DFT results

DFT-PBE run on L12 Fe3Pt (Pm-3m) finished: lattice constant a = 3.738 Å, density = 11.53 g/cm³, mean distance to the nearest neighbour = 2.643 Å, shortest distance between two atoms = 2.643 Å; vs measured: a = 3.76 Å (cP4)
DFT-r2SCAN run on (11-20)-oriented MoRu surface (P-6m2, #187), 5.5 Å thin film (remark: doubtful: it includes the strain energy of another functional's geometry) finished: surface energy = 2.77 J/m2
SCAN run on 24H-cadmium iodide, nanosheet, 2-layer-thick film finished: calculated band gap = 2.74 eV; vs measured: bulk CdI2 (phase not stated): band gap = 3.5 eV
DFT-HSE06 run on Hf6S10TeSe, nanosheet finished: calculated band gap = 1.38 eV
DFT-r2SCAN run on Zr2CN (R-3m, #166), O_{N} center, substitution level 1/7 finished: substitution energy = -1.91 eV
PBE+D3(BJ) run on InSbTe3 (R3m, #160), nanosheet, 2-layer-thick film (remark: doubtful) finished: density of states within about 0.2 eV of the Fermi level = 0.120 states/eV per atom
DFT-PBEsol run on Fe3Co2Ni (P4/mmm), (110) surface, 4.1 Å film (remark: doubtful) finished: spin polarisation near the Fermi level = -50.99 %
DFT-PBEsol run on Al4PAs3 (R3m, #160), O_{P} center, substitution level 1/4 finished: substitution energy = -1.40 eV
DFT-PBEsol run on (100)-oriented WMo3C4 surface (Imm2, #44), 4.3 Å thin film finished: density of states within about 0.2 eV of the Fermi level = 0.693 states/eV per atom
DFT-PBE run on ScAlO3 (R3c) (remark: doubtful) finished: mean electron effective mass = 2.78 m_e
DFT-PBEsol run on lithium metal (P-3m1, #164), Sc_{Li} center, substitution level 1/72 finished: lattice constant a = 3.066 Å, lattice constant c = 5.003 Å, mean distance from the doped site to its 12 nearest neighbours = 3.112 Å, change in volume per atom = -0.079 %
PET-OMAD-S (machine-learned potential) run on AlBSb2 (R3m), neutral B-on-Al antisite, 28-atom cell, from the pure elements finished: formation energy = 0.80 eV
DFT-PBE run on La4Hf2ZrO12 (R-3, #148) finished: mean electron effective mass = 1.49 m_e
SevenNet-0 (machine-learned potential) run on Ga5Al3N3Sb5 (P3m1, #156) (remark: doubtful: it relaxed to a cell whose proportions differ from the given one's by over 8%) finished: volume = 21.9 Å³/atom
PBE+D3(BJ) run on W3MoS2Se6 (P3m1) finished: calculated widest gap near the Fermi level = 0.628 eV, calculated gap between filled and empty levels = 0.628 eV
PBE+D3(BJ) run on ZnPS3 (C2/m, #12), nanosheet, 1-layer slab finished: hole mass (harmonic mean over directions) = 0.478 m_e